First-principles data

crystal  space group  system  method  remark  result  experiment
Ga₃Se₂S  Cm  -  PBE+D3(BJ)  -  atomic volume 23.6 Å3/atom  -
Ag₃LaBa₂O₇  Pmmm  point defect N_O (site 1 of 4), 7.14% N-doped  revPBE  -  density of states N(E) averaged over approximately EF ± 0.4 eV 0.388 states/eV per atom  -
L12 FeNi₃  -  -  PBEsol  -  magnetization M 1.16 μB per atom  saturation moment per atom = 1.2 μB (Cu3Au type, ordered, approximate)
Ga2S3  R-3  -  HSE06@PBE  -  calculated band gap Eg 1.24 eV  Ga2S3 (Cc): band gap = 2.8 eV
Au₂PtIr  P-6m2  -  r²SCAN  -  atomic volume 16.1 Å3/atom  -
TaCuS₃  Pnma  (001) slab, 11.7-Å-thick slab  PBEsol  -  CBM depth below vacuum 5.18 eV  -
TeSe₅  P1  -  LDA  doubtful  calculated largest energy gap near the Fermi level 0.602 eV; calculated HOMO-LUMO energy gap ΔEHL 0.602 eV  -
PtTiSe₂Te₂  P3m1  free-standing 2D crystal, 2 monolayers  PBE+D3(BJ)  doubtful  WF 4.96 eV  -
Cu2InGaSe4  I-4  Hg substituting for Ga, 1 in 4  PBEsol  -  ΔE_sub 1.17 eV  -
TiHfZr₂Ba₄O₁₂  I4mm  point defect N_O (site 5 of 5), 4.17% N-doped  HSEsol  doubtful  calculated largest energy gap near the Fermi level 1.858 eV  -
Al₆WTi  C2/m  point defect In_Al (next to 8 Al, 2 Ti and 2 W), 1/18 substitution  LAK  doubtful: it includes the strain energy of another functional's geometry  ΔE_sub 1.43 eV  -
SnPbSTe  R3m  -  r²SCAN  -  electron effective mass 0.14 m₀  -
NbZrBa₂O₆  P4/mmm  -  PBEsol  -  lattice parameter a 4.129 Å; c 8.278 Å  -
NbW₃S₇Se  P3m1  point defect Sb_S (site 5 of 7), 4.76% Sb-doped  rev-vdW-DF2  -  density of states N(E) averaged over approximately EF ± 0.4 eV 0.352 states/eV per atom  -
GaInAg₂Te₄  I-4  -  SevenNet-l3i5 (machine-learned potential)  -  bulk elastic modulus 36 GPa  -
CuPdP  P-62m  point defect S_P (9-fold site), 16.7% S-doped  r²SCAN  -  lattice parameter a 6.215 Å; c 3.695 Å; mean dopant-site bond length (CN = 9) 2.585 Å; relative change in volume per atom 1.357 %  -
kagome iron germanide  -  neutral point defect V_Ge (site 2 of 2), calculated in a cell of 36 atoms  PBE  -  density of states N(E) averaged over approximately EF ± 0.4 eV 0.762 states/eV per atom; spin polarization near EF -43.37 %; M_tot per cell 26.06 μB; maximum atom-resolved spin moment 1.557 μB  -
CoMnSi  Pnma  (001) slab, 6.8-Å-thick slab  PBEsol  -  WF 4.38 eV  -
GaInO₃  R-3  (0001) slab, 18.8-Å-thick slab  PBE+D3  doubtful: it includes the strain energy of another functional's geometry  surface energy σ 1.53 J/m2  -
BiSbSeTe2  C2/m  sheet, 2 layers  PET-OMAD-S+D3(BJ) (machine-learned potential)  -  cleavage energy Ecl 0.71 J/m2  -
AuLiS  Fddd  point defect Zn_Li, 1/8 substitution  PBE+D3(BJ)  doubtful: it includes the strain energy of another functional's geometry  ΔE_sub 2.83 eV  -
Al₂InPAs₂  I-4m2  (100) slab, 8.1-Å-thick slab  PBEsol  -  surface energy σ 0.74 J/m2  -
ordered Ga₀.₄Al₀.₆  Immm  neutral point defect Hᵢ, calculated in a cell of 35 atoms  LDA  -  density of states N(E) averaged over approximately EF ± 0.4 eV 0.370 states/eV per atom  -
ordered Hf₀.₇₅Zr₀.₂₅O₂  Pmm2  neutral point defect V_O (site 5 of 6), pure-element reservoirs, 24-atom supercell  PBE  -  ΔEf 5.82 eV  -
T2-MgAl2C2  P-3m1  neutral Al vacancy, 30-atom cell  PBEsol  doubtful: the moment doesn't fit the electron count, so bands are partly filled on this k-mesh  calculated largest energy gap near the Fermi level 1.698 eV; calculated HOMO-LUMO energy gap ΔEHL 0.000 eV  -
orthorhombic iron tetraboride  -  (010) slab, 7.9-Å-thick slab  PET-OMat-S (machine-learned potential)  -  surface energy σ 3.81 J/m2  -
ordered Ta₀.₅Nb₀.₅Ga₃  P4/mmm  point defect Cd_Ga (next to 8 Ga and 4 Ta), 1/24 substitution  r²SCAN  -  density of states N(E) averaged over approximately EF ± 0.4 eV 0.178 states/eV per atom  -
Cu3Au-type Rh₃Hf  -  (111) slab, 9.1-Å-thick slab  PBE  -  WF 4.60 eV  -
α-quartz silica  -  (0001) slab, 7.3-Å-thick slab  r²SCAN  doubtful: it includes the strain energy of another functional's geometry  surface energy σ 2.58 J/m2  SiO2 (quartz, P3121): mean surface energy = 0.78 J/m² (powder)
MoN (molybdenum mononitride)  P6₃/mmc  neutral point defect V_N, supercell of 32 atoms, under molybdenum-rich conditions  MACE-MPA-0 (machine-learned potential)  -  ΔEf 0.68 eV  -
MgScGaO4  R3m  (11-20) surface, 4.9 Å film  r²SCAN  -  surface energy σ 1.49 J/m2  -
MoGeSi  Pmn2₁  point defect W_Mo (next to 5 Ge and 4 Si), 12.5% W-doped  rSCAN  -  density of states N(E) averaged over approximately EF ± 0.4 eV 0.107 states/eV per atom  -